Simulation summary

Task: estimate the MS0 result for neutral antisite Ag on the Sr sublattice in monoclinic AuAgSr2O4 (space group C2/m) (24-atom simulation cell, with respect to the elemental phases) (remark: doubtful: it includes the strain energy of another functional's geometry).
Answer: E_f 6.71 eV

Q: What does DFT-PBEsol give for the (10-10) surface of MgLaCu (space group P-62m) (19.8 Å film)?
A: The E_surf is 1.12 J/m².

Q: What does HSE12s give for a neutral Ta-site vacancy (5-fold site) in tetragonal TiTa2C2Si (space group I4mm) (30 atoms/cell)?
A: The D(E) averaged from about 0.4 eV below to about 0.4 eV above EF is 0.281 states/eV per atom.

Task: estimate the DFT-PBEsol result for the tetragonal ScBa2O4 (100) surface (space group I4/mmm) (d_slab = 4.1 Å).
Answer: D(E) averaged from about 0.2 eV below to about 0.2 eV above EF 1.061 states/eV per atom

Task: estimate the DFT-PBEsol result for the (110) surface of KVCl6 (space group F-43m) (17.0 Å film).
Answer: calculated energy gap 0.81 eV

Q: What does r2SCAN+D3(BJ) give for Nb2V2S5Te3 (space group Pm)?
A: The mass per unit volume is 5.197 g/cm3, the average nearest-neighbor distance is 2.488 Å, the a-axis lattice constant is 5.849 Å, the unit-cell parameter b is 3.384 Å, the c lattice constant is 13.43 Å and the β (conventional cell) is 92.55 deg.

Task: estimate the PET-OMat-S (machine-learned potential) result for the trigonal Ni2Co3Ir (11-20) surface (space group P3m1) (d_slab = 7.7 Å).
Answer: E_surf 2.44 J/m²

Task: estimate the MN12-L result for Mg at the W position in hexagonal WC (6.25% Mg substitution).
Answer: D(E) averaged from about 0.4 eV below to about 0.4 eV above EF 0.269 states/eV per atom

Task: estimate the HSE06+D3 result for a freestanding sheet of rhombohedral ZnYPS (space group R-3m) (number of layers: 1).
Answer: calculated energy gap 1.92 eV

Task: estimate the rVV10 result for a sheet of Nb2Sn3S6Se4 (space group Cm) (2 layers).
Answer: cleaving energy 0.40 J/m²

Task: estimate the r2SCAN+SOC result for O substituting for F in Rb2NbF6 (space group P-3m1) (5.56% O) (remark: doubtful: the cells may differ in a second way, such as a distortion that only some of them made, so their differences needn't come from the stated change).
Answer: D(E) averaged from about 0.4 eV below to about 0.4 eV above EF 0.023 states/eV per atom

Task: estimate the DFT-PBEsol result for hexagonal Bi2ZnLa6 (space group P-62m).
Answer: bulk modulus B 49 GPa